Computed values

* CdBr2 on MoSTe: r2SCAN+rVV10 with HSE06 band edges ΔEc (CdBr₂ relative to MoSTe) -0.295 eV
* SrFI/TiNBr bilayer: r2SCAN+rVV10 with HSE06 band edges ΔEc (SrFI relative to TiNBr) 3.58 eV